DFT results

Within r2SCAN+rVV10, KPrTe2 (R-3m, #166) (remark: 4f levels left out) is found to have a bandgap pressure coefficient αP of -78.6 meV/GPa, a calculated slope of Eg versus the natural logarithm of volume of 2.31 eV, a calculated dE_g^dir/d ln V of 1.94 eV and a K of 29.4 GPa.

Within r²SCAN, Na2Pd3O4 (Immm, #71) is found to have a bandgap pressure coefficient αP of 17.8 meV/GPa, a calculated slope of Eg versus the natural logarithm of volume of -1.74 eV, a calculated dE_g^dir/d ln V of -1.77 eV and a K of 97.8 GPa.

Within r2SCAN+U, CrTiO4 (C2/m, #12) is found to have a bandgap pressure coefficient αP of -2.1 meV/GPa, a calculated slope of Eg versus the natural logarithm of volume of 0.40 eV, a calculated dE_g^dir/d ln V of -0.70 eV, a volume scaling exponent of the magnetic moment of 0.98 and a K of 193 GPa.

Rb2NbSCl5 (I4mm) was studied in r2SCAN+rVV10, where its bandgap pressure coefficient αP equals -65.0 meV/GPa, its calculated slope of Eg versus the natural logarithm of volume equals 1.22 eV, its calculated dE_g^dir/d ln V equals 1.29 eV and its K equals 18.7 GPa.

Within r2SCAN+rVV10, ZrSn2Se4 (Pbam) is found to have a bandgap pressure coefficient αP of -160 meV/GPa, a calculated slope of Eg versus the natural logarithm of volume of 2.96 eV, a calculated dE_g^dir/d ln V of 2.59 eV and a K of 18.4 GPa.

Within r2SCAN+U+rVV10, CdI2-type titanium dichloride is found to have a bandgap pressure coefficient αP of -73.6 meV/GPa, a calculated slope of Eg versus the natural logarithm of volume of 1.46 eV, a calculated dE_g^dir/d ln V of 0.99 eV, a volume scaling exponent of the magnetic moment of 0.09 and a K of 19.8 GPa.

Within r²SCAN, Ca4Mg3H14 (P-62m) is found to have a bandgap pressure coefficient αP of -14.8 meV/GPa, a calculated slope of Eg versus the natural logarithm of volume of 0.74 eV, a calculated dE_g^dir/d ln V of -0.92 eV and a K of 50.1 GPa.

C9H8CuN4O3 (P-1, #2) was studied in r2SCAN+rVV10, where its bandgap pressure coefficient αP equals -166 meV/GPa, its calculated slope of Eg versus the natural logarithm of volume equals 2.11 eV, its calculated dE_g^dir/d ln V equals 2.12 eV and its K equals 12.7 GPa.

FeZrTaO6 (P42nm, #102) was studied in r2SCAN+U, where its bandgap pressure coefficient αP equals 18.8 meV/GPa, its calculated slope of Eg versus the natural logarithm of volume equals -4.01 eV, its calculated dE_g^dir/d ln V equals -4.23 eV, its volume scaling exponent of the magnetic moment equals 0.07 and its K equals 214 GPa.

BaAl2TeO6 (C2/c, #15) was studied in r²SCAN, where its bandgap pressure coefficient αP equals 7.0 meV/GPa, its calculated slope of Eg versus the natural logarithm of volume equals -0.44 eV, its calculated dE_g^dir/d ln V equals -0.31 eV and its K equals 62.6 GPa.

FePdPt2O6 (Cmmm, #65) was studied in r2SCAN+U, where its bandgap pressure coefficient αP equals 15.0 meV/GPa, its calculated slope of Eg versus the natural logarithm of volume equals -3.24 eV, its calculated dE_g^dir/d ln V equals -3.24 eV, its volume scaling exponent of the magnetic moment equals 0.04 and its K equals 215 GPa.

Within r2SCAN+rVV10, C22H14N4O4 (P-1, #2) is found to have a bandgap pressure coefficient αP of -106 meV/GPa, a calculated slope of Eg versus the natural logarithm of volume of 1.23 eV, a calculated dE_g^dir/d ln V of 1.28 eV and a K of 11.6 GPa.